Computed values

With rev-vdW-DF2, we obtain for Mo(CH2CHCH2)4 on O-precovered Mo(110) (9.1 O/nm²) (in-plane cell area 1.75 nm²) a net charge of the adsorbed species by Bader analysis of -0.45 e, a ΔWF on adsorption of -0.90 eV and a highest harmonic vibrational frequency of the adsorbate of 3139 cm⁻¹.

Calculations on the aqueous cleavage of the Si-P bond of SiF3-PH2 (a cluster model of phosphorus-doped silicon) by water (3 further explicit waters, in pure water, associative path) with PBE0-D3(BJ)/SMD//B3LYP-D4 (remark: this method missed its lab check; the change with temperature is unreliable) yield a log10 of the per-bond transition state theory rate in s⁻¹ at 80 °C in pure H2O of 6.3 and a log10 of the per-bond transition state theory rate in s⁻¹ at 160 °C in pure H2O of 6.0.

Calculations on the S_O–V_Ga complex in beta-gallia (Ga site of CN 4 (mean Ga–O 1.84 Å) plus O site of CN 4 (mean O–Ga 2.01 Å), net spin 1 μB at charge +2, 0 μB at charge +1, metastable at charges +2 and +1) with r²SCAN (remark: it has rearranged away from the named sites; one charge is never the lowest (negative U); the same atoms are lower as another defect; such barriers missed their lab check, and real ones can be far lower) yield an electron capture barrier Eb (classical, CCD, initial charge state q = +2) of 0.17 eV and a Marcus activation energy for electron capture by the defect in charge state +2 of 0.26 eV.

With HSE06-D3(BJ) on r2SCAN+rVV10 geometries, we obtain for a two-layer stack of MgBr2 atop ZrSe2 in the antiparallel registry lying halfway between AbC AcB and AbC BaC (site order bottom to top, uppercase = anion, coherently strained layers) (remark: not checked against measurements; sensitive to the layer spacing, which this method didn't relax) a relative stacking energy (AbC AcB set to zero) of 22.19 meV per unit cell.

Calculations on an O atom (bonded to 2 Ga and 1 Zn; 3.36 Å from the defect) at interstitial H (charge -1; as a hydroxyl; nearest metals Ga at 2.5 Å, Zn at 2.5 Å, Zn at 2.6 Å, Ga at 2.7 Å and In at 2.9 Å) in amorphous multicomponent oxide with In, Ga and Zn cations in a mole ratio of 1:3:2 with HSE06 on r2SCAN geometries (remark: such values missed their lab check; a learned potential made the glass; metals trap two of the electrons, and in HSE06 such forms are almost never as stable as charge +1; includes a lasting rearrangement of the glass) yield a ¹⁷O quadrupole coupling C_Q (eQV_zz/h) of 4.60 MHz.

With r2SCAN on HSE06 geometries, we obtain for the Au_Si–Fe_i complex in elemental silicon-I (charge 0, spin 3/2, about Cs symmetry, nucleus: Si with 4 Si at 2.34 to 2.41 Å and 1 Fe at 2.40 Å, 2.4 Å from the atom with the most spin, mean of 2 alike) an atomic spin population (Voronoi partitioning) of 0.060 electrons.

Calculations on CaTiO3 (perovskite, 8 f.u. cell, 4 Nd in place of Ca, 4 Al in place of Ti) (single quasi-random supercell, zero stress) with LDA (remark: not checked against measurements; the perovskite cell's tilts and polarity may come from its cation order) yield an excess energy over a mechanical mixture of 0.5 perovskite CaTiO3 and 0.5 perovskite NdAlO3 of 66.9 meV per formula unit.

Calculations on a surface N atom (bonded to 5 Ti, and to W of the adsorbate; level with the adsorbate-free surface's top heavy atom) beside the adsorbed product of the step W(NtBu)2(NMe2)2 → W(NtBu)2(NMe2)* + NMe2* on bare TiN(100) surface (adsorbed at an areal density of 0.86/nm²) with RPBE ΔSCF on r2SCAN+rVV10 geometries (remark: its lab check passed, but had no case like this; the product may have lower forms) yield a N 1s core-level binding energy (CLBE, Fermi-level reference, aligned to one measured peak) of 397.72 eV and a N 1s core-level shift with respect to the substrate line of 0.50 eV.

With r²SCAN, we obtain for Al3Ni2 (P-3m1, No. 164) (D5_13, tensile loading in the [2-1-10] direction under uniaxial stress) an energy relative to the unstrained structure at 1% tensile strain of 1.0 meV per atom, an energy relative to the unstrained structure at 2.5% tensile strain of 6.0 meV per atom, an energy relative to the unstrained structure at 5% tensile strain of 23.4 meV per atom, an energy relative to the unstrained structure at 7.5% tensile strain of 50.8 meV per atom, an energy relative to the unstrained structure at 10% tensile strain of 86.7 meV per atom and an energy relative to the unstrained structure at 12.5% tensile strain of 129.2 meV per atom.

Calculations on a short-circuited Pt(111)/wurtzite Al0.67Sc0.33N(0001)/Pt(111) capacitor (8 cation planes thick, ordered alloy with zigzag chains of the rarer cation, fcc Pt strained to fit the film, single domain, with 1/3 F added for each outermost cation at its top interface, at the top electrode) with LDA on r2SCAN+rVV10 geometries (remark: the same calculation in r2SCAN+rVV10 missed its lab check; an interface reacted; includes any change in the interface's bonding) yield a ΔφBn on switching P from pointing toward the electrode to pointing away from it of 1.05 eV.

With ωB97X-D3(BJ), we obtain for the product complex for the gas-phase ligand-exchange reaction TaCl5 + In(CH3)3 → Ta(CH3)Cl4 + In(CH3)2Cl (spin-zero state) a Ta–Cl distance (bond broken in the reaction) of 2.59 Å, a MBO of the Ta–Cl bond that breaks in the reaction of 0.54, an In–C distance (bond broken in the reaction) of 5.38 Å, a MBO of the In–C bond that breaks in the reaction of 0.00, a r(Ta–C) for the bond made in the reaction of 2.14 Å and a MBO(Ta–C) for the bond formed during the reaction of 1.13.

With binary-encounter-Bethe (BEB) theory on G0W0 levels//ωB97X-D3(BJ), we obtain for gaseous BF3 (name: boron trifluoride) (remark: not checked against measurements) a total electron-impact ionization cross section at 500 eV of 3.01 Å² and a total electron-impact ionization cross section at 1000 eV of 1.93 Å².

Calculations on the WN(0001)/w-ZnO(0001)/WN(0001) junction in short circuit with N termination of both electrodes (idealized single-domain stack with sharp interfaces, film of 8 cation planes, its in-plane lattice imposed on WN (NiAs prototype)) with r2SCAN+rVV10 (remark: not checked against measurements; an electrode reconstructed; a band edge is near the Fermi level in r2SCAN+rVV10, so carriers may spill into the film) yield a zero-field Pz of the mid-film structure (layered hexagonal reference) of 85.8 μC/cm² and an electric displacement at the centre of the film of 86.6 μC/cm².

With r2SCAN with semicore states, we obtain for an O atom (bonded to 1 In and 3 Zn at 1.92 to 2.20 Å) in amorphous In-Ga-Zn oxide (In:Ga:Zn = 2:1:3) (defect-free, quenched sample 4) (remark: such values missed their lab check; a learned potential made the glass) a ¹⁷O quadrupole coupling C_Q (eQV_zz/h) of 1.77 MHz.

With transition-state theory on PBEsol, we obtain for a single rhodium adatom at an A-type step, with its square microfacet, on Pd(111) (remark: the same calculation in r2SCAN+rVV10 missed its lab check on barriers; the adatom is metastable, as it's lower once it enters or rearranges the surface; the prefactor is assumed, and may be tenfold off; only a scale, as the barrier is under 3 kT) a step-edge exchange rate per path for adatom descent at 400 °C of 2.1e+11 s⁻¹.

With rev-vdW-DF2, we obtain for a bilayer of GaSe-type In2SeTe (Se-In-In-Te from the bottom) sliding from AbbA BaaB to AbbA CbbC stacking (sites lettered from the bottom, anions in capitals) (remark: not checked against measurements; sensitive to the choice of valence shells) an interlayer binding energy (in AbbA CbbC stacking) of 16.35 meV/Å², a sliding energy barrier out of the AbbA CbbC stacking of 28.97 meV per unit cell, a sliding barrier per area (out of AbbA CbbC stacking) of 1.912 meV/Å², a per-cell sliding energy barrier out of AbbA BaaB stacking of 16.36 meV per unit cell and a peak interlayer shear stress (out of AbbA CbbC stacking) of 389 MPa.